Simulation summary

VSe (space group P63/mmc), -2.4% biaxial strain in the (0001) plane, other dimensions held
functional: TPSS
remark: not the ground state
magnetic moment per atom: 1.3 μB/atom

CoW2 (space group Fmmm, #69)
functional: PET-OMAD-S (machine-learned potential)
remark: without LO-TO splitting
maximum zone-center phonon frequency (no LO-TO splitting): 252 cm⁻¹

NbO5V (space group Pmn21, #31), (001)-plane biaxial strain: +2.4%, cell clamped out of plane
functional: DFT (LDA)
calculated band gap: 1.7 eV

Mo2NbTaW8 (space group Cm, #8)
functional: optB86b-vdW
remark: doubtful: it includes the strain energy of another functional's geometry
ΔE_f: -0.1 eV per atom

TaRuNiCu (space group I-4m2)
functional: DFT (r2SCAN)
bulk resistivity × MFP, basal plane: 14.01 10⁻¹⁶ Ω m²
out-of-plane (c-axis) ρλ product: 6.936 10⁻¹⁶ Ω m²

LiAlSiSe4 (space group I-4)
functional: HSE12
remark: doubtful
reciprocal of the direction-averaged inverse hole effective mass: 0.590 m₀

Gd3OSc (space group Pm-3m, #221), pressure: 6 GPa
functional: SevenNet-0 (machine-learned potential)
remark: not the ground state
frequency of the lowest Γ-point optical mode (negative values denote imaginary frequencies): -84.63 cm⁻¹

KNa2BiBr6 (space group R3), +1.6% biaxial strain in the (0001) plane
functional: HISS
calculated band gap: 4.8 eV

Cs2F5OTa (space group I4mm, #107)
functional: MACE-MPA-0 (machine-learned potential)
frequency of the lowest Γ-point optical mode (negative values denote imaginary frequencies): 22.25 cm⁻¹

Ba2NaAuO4 (space group P4/mmm)
functional: SCAN+rVV10
calculated smallest direct gap: 1.896 eV

ordered InP0.2Sb0.8 (space group R3m, #160)
functional: r2SCAN+SOC
volume: 33 Å3/atom

Hg3STe2 (space group Cc)
functional: Stillinger-Weber (force field)
elastic Debye temperature θ_D: 152.3 K

Mg4OTe7 (space group R3, #146)
functional: DFT (PBEsol)
reciprocal of the direction-averaged inverse hole effective mass: 0.387 m₀
highest Gamma-point phonon wavenumber of the calculated cell: 399.2 cm⁻¹

Al2Sc3Zn (space group P4/mmm, #123), (110) biaxial strain, ε = +1.5%
functional: DFT (r2SCAN)
lattice parameter along the a axis: 3.328 Å
unit cell dimension c: 10.53 Å
volumetric mass density: 3.620 g/cc
mean NN distance: 2.902 Å
minimum first-shell distance around Zn: 2.865 Å
longest Zn bond length in the first coordination shell: 2.905 Å

Ga3Sc4Si5 (space group Cm, #8)
functional: DFT (r2SCAN)
remark: doubtful
enthalpy of mixing ΔH_mix from the Cmcm end members ScSi2 and ScGa2: 37.13 meV atom⁻¹

Lu5O9Y (space group P3m1, #156)
functional: PET-OMAD-S+D3(BJ) (machine-learned potential)
remark: doubtful: it relaxed to a cell whose proportions differ from the given one's by over 8%
frequency of the lowest Γ-point optical mode (negative values denote imaginary frequencies): 67.85 cm⁻¹

Au2F6Ti (space group P-31m, #162)
functional: hybrid DFT (HSE06)
remark: doubtful: it relaxed to a cell whose proportions differ from the given one's by over 8%
calculated smallest direct gap: 2.592 eV

IrKSe2 (space group P-3m1, #164)
functional: GAM
remark: doubtful
static relative permittivity: 12

Ru3Ta5 (space group Cmmm, #65)
functional: DFT (PBEsol)
frequency of the lowest Γ-point optical mode (negative values denote imaginary frequencies): 96.32 cm⁻¹
electron-phonon coupling strength λ: 0.475
electronic mean free path at T = 300 K: 7.407 nm

In2N4ScY (space group Cmmm, #65)
functional: DFT (r2SCAN)
volume: 13 Å3/atom

F4LiRh (space group Cmmm, #65), uniaxially strained by +2.4% along [010]
functional: hybrid DFT (HSE06)
remark: without LO-TO splitting
maximum zone-center phonon frequency (no LO-TO splitting): 580 cm⁻¹

CaPRu2Si (space group I4mm, #107)
functional: PET-OMat-S (machine-learned potential)
volume: 17 Å3/atom

CaNi2Si (space group P63/mmc, #194)
functional: hybrid DFT (HSE06)
calculated band gap: 0.0 eV

SnSeS (space group P2/m)
functional: r2SCAN+D3(BJ)
frequency of the lowest Γ-point optical mode (negative values denote imaginary frequencies): 69.16 cm⁻¹